Simulation summary

At the r2SCAN level, Mg on Al's site next to a vacancy of O in rhombohedral LaAlO3 (space group R-3c) (charge -1, atom: Al with 5 O at 1.91 Å, 1.9 Å from the defect) (remark: the vacancy's electrons may be shared out unevenly) shows a ground-state Bader charge of Al of 1.66 e and an Al Bader charge variation ΔQ with respect to the perfect lattice of -0.86 e. According to r2SCAN with HSE06 band edges, interstitial Ni in ZrSiO4 (space group I41/amd) (remark: a lower state may be missing; less sure for a partly filled d or f shell; the carriers may be the host's own; a charge may not be stable; the host's gap may be too narrow) has a transition level (0/−2) above E$_v$ of 5.74 eV and a transition level (0/−2) below E$_c$ of 0.71 eV. According to PBEsol on HSE06 geometries, Re on the Mg site in cubic magnesium oxide MgO (space group Fm$\bar{3}$m, #225) (charge +2, spin 3/2, about Oh symmetry, nucleus: O with 1 Re at 2.04 Å and 5 Mg at 2.15 to 2.22 Å, 2.04 Å from the atom with the most spin, mean of 6 alike) has an a$_{iso}$(¹⁷O) of -0.58 MHz, a ¹⁷O dipolar hyperfine coupling T (A∥ = a$_{iso}$ + 2T) of 3.27 MHz, a ¹⁷O quadrupole coupling constant of -2.86 MHz and a net unpaired spin inside the atomic Voronoi polyhedron of 0.134 electrons. According to r2SCAN+rVV10, wurtzite-structure AlN containing 16.7 at.% gallium and 16.7 at.% gadolinium relative to total cations (stress-free, one quasi-random Al32Ga8Gd8N48 cell, uniform polarization reversal through the layered hexagonal structure) (remark: not checked against measurements) has an energy barrier to polarisation reversal, ΔE$_b$ of 290.8 meV per formula unit and an energy difference between the reversed and initial states at fixed dopant positions of 2.4 meV per formula unit. According to HSE06//r2SCAN+rVV10, the reaction O(surface) + H2S(g) → S(surface) + H2O(g) on initially bare amorphous Al2O3, after replacing 14.4 O per nm² by S (1.11 nm² cell) (remark: not checked against measurements; a rebuilt layer, which a real surface needn't reach; one patch of a glass that a learned potential made; the slab may be too thin) has an average reaction energy from zero to this coverage of 0.74 eV and an average reaction energy from 9.9 per nm² to this coverage of 0.92 eV. At the r2SCAN+rVV10 level, tetragonal P42/nmc HfO$_2$ with Ce substituting 12.5% of the cations (clamped to the polar phase's (001) plane at -2% biaxial strain, in its own lowest orientation, one quasi-random Hf28Ce4O64 cell) (remark: not checked against measurements; the tetragonal cell is distorted, and is tetragonal only on average) shows a smallest pseudocubic lattice constant of 4.971 Å, a pseudocubic lattice parameter b$_{pc}$, with a$_{pc}$ ≤ b$_{pc}$ ≤ c$_{pc}$ of 5.167 Å and a longest cell edge in the pseudocubic setting of 5.268 Å. According to rev-vdW-DF2, the band of the Sn-H stretch of SnH3 bonded to Si (one mode per cell) at the reacting site after the step SnH4(g) → SnH3* + H* (at two bonded surface atoms (bare Si and bare Si)) on H-terminated Si(110) (apart from the reaction site) (1.3 nm² cell) (remark: the product may have lower forms) has a harmonic frequency ω of 1855 1/cm. At the HSE06 on r2SCAN+rVV10 geometries level, rock salt AlN with Sr on 4.17% of the cation sites and Zr on 4.17% of the cation sites (stress-free, one quasi-random Al44Sr2Zr2N48 cell) (remark: the same calculation in r2SCAN+rVV10 missed its lab check) shows an energy relative to the wurtzite-type (B4) structure of 355.9 meV per formula unit. According to DD-RSH-CAM, an interstitial B atom in cubic S$_3$SeZn$_4$ (space group P$\bar{4}$3m, #215) (an ordered alloy) (remark: a lower state may be missing; a further charge may be stable; this method missed its lab check) has a maximum stable charge state, q$_{max}$ of 3 e and a minimum stable charge state of -1 e. According to r2SCAN, NiAl (CsCl structure) Σ3 (111)[1$\bar{1}$0] STGB containing Co substituted for Ni (7.04 solute atoms per nm²) has a shortest Co–Al interatomic distance of 2.48 Å, a shortest Co–Ni interatomic distance of 2.75 Å, a Bader charge of the Co solute of -1.65 e and a grain boundary expansion relative to the clean boundary, measured along the boundary normal of 0.00 Å. At the HSE06 level, O_C + H near the 4H-SiC/SiO$_2$ interface (polar faces) (4.2 Å into the 4H-SiC from interface 1, the Si face, (0001), of 4H-SiC against SiO2) (remark: one site in one model) shows a net spin moment, q = +2 of 1 Bohr magnetons and a maximum on-site spin moment from Hirshfeld partitioning, on Si, charge state +2 of 0.42 Bohr magnetons. At the r2SCAN level, an O atom (bonded to 3 In and 1 Zn at 2.07 to 2.21 Å) in amorphous 3:1:1 indium-gallium-zinc oxide (defect-free, quenched sample 7) (remark: such values missed their lab check; a learned potential made the glass) shows a nuclear quadrupole coupling constant C_Q of ¹⁷O of -3.19 MHz and an EFG asymmetry parameter η of 0.27. At the r2SCAN molecular dynamics level, the recoil ejection of F from the surface of monoclinic HfO$_2$(001) fluorinated with 7.6 bridging F per nm², then with O replaced by 2 F at a density of 5.7 per nm² (kick along the outward normal to the F atom, which has 3 F-Hf bonds to the surface and lies 2.37 Å below the highest atom, 1.06 nm² cell at 0 K, one trajectory after a recoil of 16.62 eV) shows a potential energy change at 4.18 fs of 0.73 eV, a potential energy change at 8.55 fs of 3.18 eV, a potential energy change at 12.65 fs of 5.81 eV, a potential energy change at 18.45 fs of 5.49 eV, a potential energy change at 25.92 fs of 6.12 eV and a potential energy change at 34.25 fs of 7.87 eV. At the r2SCAN+rVV10 level, antipolar orthorhombic (Pbca) Hf0.5Zr0.5O2 with Y on 9.38% of the cation sites and V on 9.38% of the cation sites (stress-free, one quasi-random Hf13Zr13Y3V3O64 cell) (remark: not checked against measurements) shows a smallest pseudocubic lattice constant of 5.001 Å, a pseudocubic lattice parameter b$_{pc}$, with a$_{pc}$ ≤ b$_{pc}$ ≤ c$_{pc}$ of 5.067 Å and a longest cell edge in the pseudocubic setting of 5.229 Å. According to RPBE ΔSCF on r2SCAN+rVV10 geometries, an F atom (in F3W; bonded to W) of the adsorbed product of the step WF4* → WF3* + F* (earlier: WF6 dissociates at its bond to F, then the fragment gives F to the face) on clean W(110) surface (coverage 0.88 per nm²) (remark: not checked against measurements; the product may have lower forms) has a F 1s binding energy shift relative to F bonded to W in gas-phase WF$_6$ (work function of the adsorbate-free surface added) of -4.98 eV. According to r2SCAN molecular dynamics, a recoiling Al atom in cubic aluminum antimonide AlSb (space group F$\bar{4}$3m, #216) (bonded to 4 Sb, 144-atom cell at 0 K, kicked along [-1 1 0.2], 43° from pointing at a bonded neighbour, on a line that passes 0.6 Å from the Al atom 4.3 Å ahead) (remark: not checked against measurements) has an excess energy of the relaxed damaged cell over the undamaged cell following a recoil of 9.95 eV of 4.64 eV. At the transition-state theory on rev-vdW-DF2//r2SCAN+rVV10 level, the reaction O-VO(OiPr)2* + H2O → O-V(OH)2(OiPr)2* (addition across a double bond; following O-H* + VO(OiPr)3 → O-VO(OiPr)2* + iPrOH; the grafted V is bonded to one O of the surface) on α-cristobalite SiO$_2$(101) with single silanols (one OH per surface Si) at 4.9 per nm² (1.63 nm² cell) (remark: not checked against measurements; a higher saddle may lie on the way) shows a log10 of the rate constant in s⁻¹ from the adsorbed state at 300 °C of 3.6 and a log10 of the rate constant in s⁻¹ from the adsorbed state at 400 °C of 4.7. According to rev-vdW-DF2//r2SCAN+rVV10, the reaction SiH3(NiPr2) → SiH3* + NiPr2* (dissociative adsorption) on bare Ta(110) (1.23 nm² cell) (remark: r2SCAN+rVV10 missed its lab check on barriers; a barrierless path may exist; a lower path may exist) has an activation barrier from the adsorbed state of 0.20 eV and a TS energy vs. separated reactants of -2.23 eV. At the HSE06 level, Ti on the Si site in sinoite (N$_2$OSi$_2$) (net spin 1 μB at charge -1 and 2 μB at charge -2) (remark: one charge is never the lowest (negative U); such barriers missed their lab check, and real ones can be far lower) shows a height of the crossing point above the initial-state minimum in the configuration coordinate diagram, electron capture at q = -1 of 0.16 eV and a nonradiative electron capture barrier in the Marcus approximation, charge state -1 before capture of 0.16 eV. At the BEEF-vdW on rev-vdW-DF2 geometries level, an ordered monolayer of the carboxylic acid C7H6O2 (R-COOH → RCOO* + ½ H2, R = phenyl) on bare Al(111) surface (4.84 molecules per nm², 2 per cell) (remark: this kind of calculation missed its lab check; such changes were mostly too negative; a thicker slab binds a little more weakly) shows a work function change upon coating of -1.64 eV. At the r2SCAN level, an In atom (bonded to 5 O; to 4 O without the defect; 3.39 Å from the defect) at interstitial H (charge -1; as a hydroxyl; nearest metals In at 2.6 Å, In at 2.6 Å, In at 2.7 Å, Ga at 3.1 Å and In at 3.1 Å) in amorphous 4:1:1 indium-gallium-zinc oxide (remark: such values missed their lab check, which had only other elements; a learned potential made the glass; metals trap two of the electrons, and in HSE06 such forms are almost never as stable as charge +1; includes a lasting rearrangement of the glass) shows a ¹¹⁵In NQCC (C_Q) of 211 MHz and an EFG asymmetry parameter η of 0.28. At the rev-vdW-DF2 level, H$_2$ dissociation (H$_2$* → 2 H*) on Mo(110) with 2.3 preadsorbed acac ligands per nm² (1.75 nm² cell, acac: acetylacetonate) (remark: not checked against measurements; the layer has a lower arrangement that the search missed) shows an energy change of the surface reaction, each species adsorbed on its own of -0.93 eV. According to rev-vdW-DF2, BHF$_2$(ads) → BF$_2$(ads) + H(ads) on the Ir(100) surface (remark: this method missed its lab check; no saddle, as the path falls straight to the products; a reactant or product has no intact minimum) has a barrier along the proposed path, relative to the gas-phase reactant of -0.11 eV. According to r2SCAN on r2SCAN+rVV10 geometries, one Ar atom in glassy La$_2$Si$_2$O$_7$ (remark: not checked against measurements; a learned potential made the glass; in some cells one of the path's saddles is unconfirmed, so the barrier may be too low, or what the saddle joins is unconfirmed, or the top is approximate, as no saddle converged) has an activation energy for permeation, from the gas phase to the top of the easiest path through the glass (median of 5 cells) of 3.04 eV and a median diffusion barrier over 5 cells (highest point on the lowest-barrier path through the glass, relative to the lowest-energy site) of 2.42 eV. According to rev-vdW-DF2, the CH$_3$CH$_2$CCHCCHCH* fragmentation step giving CHCHCCHC* + C$_2$H$_5$* on a CoSi$_2$(110) slab with an Co/Si mixed termination has a r‡(C–C), breaking bond of 2.21 Å, a magnitude of the imaginary vibrational wavenumber at the saddle point, slab kept rigid of 285 1/cm, a Bader charge on the adsorbate in the transition state (net) of -2.46 e and a zero-point vibrational energy correction to the forward reaction barrier of -0.08 eV. At the DD-PBE0 on HSE06 geometries level, the Ga-vacancy pair (Ga$_{\mathrm{Ti}}$–Vac$_{\mathrm{O}}$) in rutile O$_2$Ti (space group P4$_2$/mnm, #136) (charge +2, spin 1/2, about C1 symmetry, nucleus: O with 1 Ga at 2.02 Å and 2 Ti at 2.14 to 2.18 Å, with the most spin) shows an a$_{iso}$(¹⁷O) of -43.1 MHz, a ¹⁷O dipolar hyperfine coupling T (A∥ = a$_{iso}$ + 2T) of -125 MHz, a ¹⁷O quadrupole coupling constant of -12.6 MHz and a net unpaired spin inside the atomic Voronoi polyhedron of 0.838 electrons. According to r2SCAN molecular dynamics, the recoil ejection of MoF6S2 from the surface of MoS$_2$ monolayer with 5.7 added F atoms/nm² (kick along the outward normal to the group MoF6S2 as a whole, which has 1 Mo-S bond to the surface and whose Mo lies 2.59 Å below the highest atom, 1.40 nm² cell at 0 K, one trajectory after a recoil of 0.5506 eV) has a restoring force on the MoF$_6$S$_2$ group at t = 86.5 fs of 0.40 eV/Å, a restoring force on the MoF$_6$S$_2$ group at t = 191.11 fs of 0.32 eV/Å and a restoring force on the MoF$_6$S$_2$ group at t = 338.22 fs of 0.29 eV/Å. According to TASK, O-site N with added F close to the a-SiO$_2$/a-InGaZnO$_4$ interface (6.5 Å into the amorphous InGaZnO4 from interface 1) (remark: one site in one model; includes a wider rearrangement of the stack; an unsure charge correction; the same calculation in HSE06 missed its lab check) has a (+4/+3) charge transition level above the a-InGaZnO$_4$ VBM of 1.44 eV. According to HSE06 ΔSCF, an N atom (bonded to 2 Si at 1.70 to 1.73 Å and 1 Ga at 1.86 Å; 2.9 Å from the defect's centre; 1.1 Å into the amorphous Si3N4 from the interface at the metal face (0001) of Al0.25Ga0.75N) at an N dangling bond (backed by two Si and one Al) with Se in place of the N (charge 0; 1.4 Å into the amorphous Si3N4 from the interface at the metal face (0001) of Al0.25Ga0.75N) in a stack of Al$_{0.25}$Ga$_{0.75}$N with Si$_3$N$_4$ films on its polar faces (remark: atoms' shifts narrowly missed their lab check; one small model of the interface; includes this model's interface dipole) has a N 1s XPS chemical shift relative to the average binding energy inside defect-free Al$_{0.25}$Ga$_{0.75}$N of -0.63 eV. According to HSE06, Mg hopping between interstitial positions in B3 AlAs (path: the lowest for long-range travel, charge +2) (remark: not checked against measurements) has a ΔP$_{min}$, lowest principal value of the transition-state elastic dipole tensor less the orientational average of the ground-state one (P > 0 for expansion) of -2.0 eV, an intermediate principal component of the activation elastic dipole, saddle point minus orientation-averaged ground state (positive if it expands the crystal) of 3.1 eV and a max. principal value of the migration dipole tensor, transition state minus orientational average of the ground state (> 0 for expansion) of 3.1 eV. At the HSE06 level, oxygen vacancy with incorporated hydrogen near the interface of amorphous HfO$_2$ on amorphous SiO$_2$, model 2 (1.0 Å into the amorphous HfO2 from interface 1) (remark: one site in one model; a lower structure may be missing; the passivant doesn't stay bonded at the defect; a nearby site is lower; a lower state of another sort isn't counted; its depth differs with its charge; not checked against measurements) shows a hydrogen binding energy with respect to interstitial H 5.0 Å into amorphous HfO$_2$ (positive = bound), Fermi level at the valence-band maximum of amorphous HfO$_2$ of -0.02 eV and a binding energy (positive if bound) relative to interstitial H 5.0 Å into the amorphous HfO$_2$, Fermi level at mid-gap of amorphous HfO$_2$ of -0.02 eV. According to r2SCAN, an O atom (bonded to 1 In, 1 Ga and 2 Zn; 3.54 Å from the defect) at an O vacancy with one H 2.2 Å away (charge -1; as H on metal; the missing O was bonded to 2 In and 1 Zn; the metals nearest to the vacant site are Zn at 1.7 Å, In at 2.0 Å, In at 2.4 Å, Zn at 2.9 Å and Ga at 3.5 Å) in amorphous 2:1:2 indium-gallium-zinc oxide (remark: not checked against measurements; a learned potential made the glass; metals trap two of the electrons, and in HSE06 such forms are almost never as stable as charge +1; without the cell's charged background, about 0.2 eV higher per unit of positive charge; with the core hole its sign may differ) has an initial-state O 1s core-level binding energy shift relative to the O average in the defect-free film of 0.42 eV and an initial-state ΔBE(O 1s) vs. the same atom without the defect of 0.04 eV.